DFT results

monoclinic Rh4Mg7Ca3 (C2/m, monoclinic) was studied in r²SCAN, where its energy of formation equals -0.35 eV per atom.

PaCuPO (P4/nmm) was studied in r²SCAN, where its energy of formation equals -1.95 eV per atom.